1. Y6CO2N3 (C2/m): DFT (r2SCAN) interband ε2 (3 eV) 2.7, interband ε2 (5 eV) 3.9
2. orthorhombic Fe2Sc2Pa (Immm): DFT (r2SCAN) interband ε2 (3 eV) 22, interband ε2 (5 eV) 9.6
3. La2PdN (Cmcm): DFT (r2SCAN) interband ε2 (3 eV) 8.8, interband ε2 (5 eV) 7.7
4. orthorhombic Sn2Mg5Sr (Immm): DFT (r2SCAN) interband ε2 (3 eV) 17, interband ε2 (5 eV) 2.9
5. tetragonal Co4CeB4 (P42/nmc): DFT (r2SCAN) interband ε2 (0.5 eV) 33, interband ε2 (0.75 eV) 33, interband ε2 (1 eV) 34, interband ε2 (1.25 eV) 37, interband ε2 (1.5 eV) 37, interband ε2 (2 eV) 26
6. ScMnP (P-62m): DFT (r2SCAN) interband ε2 (0.5 eV) 26, interband ε2 (0.75 eV) 25, interband ε2 (1 eV) 23, interband ε2 (1.25 eV) 23, interband ε2 (1.5 eV) 25, interband ε2 (2 eV) 19
7. orthorhombic MnVTi (Imma): DFT (r2SCAN) interband ε2 (0.5 eV) 47, interband ε2 (0.75 eV) 50, interband ε2 (1 eV) 45, interband ε2 (1.25 eV) 36, interband ε2 (1.5 eV) 38, interband ε2 (2 eV) 31
8. tetragonal CuIrGe4 (I4/mcm): DFT (r2SCAN) interband ε2 (0.5 eV) 23, interband ε2 (0.75 eV) 31, interband ε2 (1 eV) 35, interband ε2 (1.25 eV) 31, interband ε2 (1.5 eV) 32, interband ε2 (2 eV) 32
9. tetragonal PdNb2Hf2 (I4/mmm): DFT (r2SCAN) interband ε2 (0.5 eV) 89, interband ε2 (0.75 eV) 61, interband ε2 (1 eV) 54, interband ε2 (1.25 eV) 32, interband ε2 (1.5 eV) 24, interband ε2 (2 eV) 25
10. tetragonal InAu2Pd9 (P4/mmm): DFT (r2SCAN) interband ε2 (0.5 eV) 119, interband ε2 (0.75 eV) 53, interband ε2 (1 eV) 37, interband ε2 (1.25 eV) 30, interband ε2 (1.5 eV) 23, interband ε2 (2 eV) 16
11. hexagonal SnMgSr (P-62m): DFT (r2SCAN) interband ε2 (3 eV) 14, interband ε2 (5 eV) 4.0
12. DyCr2Ge2 (I4/mmm): DFT (r2SCAN) interband ε2 (0.5 eV) 14, interband ε2 (0.75 eV) 31, interband ε2 (1 eV) 26, interband ε2 (1.25 eV) 14, interband ε2 (1.5 eV) 11, interband ε2 (2 eV) 23
13. Sc2Se (P-3m1): DFT (r2SCAN) interband ε2 (3 eV) 8.2, interband ε2 (5 eV) 7.1
14. orthorhombic In2PtMg (Cmcm): DFT (r2SCAN) interband ε2 (3 eV) 16, interband ε2 (5 eV) 4.6
15. Au14ZnIn (P4/mmm): DFT (r2SCAN) interband ε2 (0.5 eV) 72, interband ε2 (0.75 eV) 28, interband ε2 (1 eV) 12, interband ε2 (1.25 eV) 6.5, interband ε2 (1.5 eV) 4.2, interband ε2 (2 eV) 2.5
16. monoclinic Ga4Ca3Ge2 (C2/m): DFT (r2SCAN) interband ε2 (3 eV) 16, interband ε2 (5 eV) 6.9
17. tetragonal MnCrAs (P4/nmm): DFT (r2SCAN) interband ε2 (3 eV) 12, interband ε2 (5 eV) 9.5
18. ScZrZn (Cmcm): DFT (r2SCAN) interband ε2 (3 eV) 12, interband ε2 (5 eV) 6.7
19. cubic NpB6 (Pm-3m): DFT (r2SCAN) interband ε2 (3 eV) 6.6, interband ε2 (5 eV) 8.6
20. monoclinic Ga4Zn3Mg4 (P2/m): DFT (r2SCAN) interband ε2 (3 eV) 12, interband ε2 (5 eV) 2.8
21. tetragonal Al3Ni4Mg (P4/mmm): DFT (r2SCAN) interband ε2 (3 eV) 9.8, interband ε2 (5 eV) 8.0
22. hexagonal LaS (P63/mmc): r2SCAN+rVV10 interband ε2 (0.5 eV) 4.8, interband ε2 (0.75 eV) 50, interband ε2 (1 eV) 19, interband ε2 (1.25 eV) 14, interband ε2 (1.5 eV) 13, interband ε2 (2 eV) 7.5
23. orthorhombic Cr2ScC2 (Fddd): DFT (r2SCAN) interband ε2 (3 eV) 11, interband ε2 (5 eV) 12
24. Sc2HfB6 (P6/mmm): DFT (r2SCAN) interband ε2 (3 eV) 13, interband ε2 (5 eV) 7.2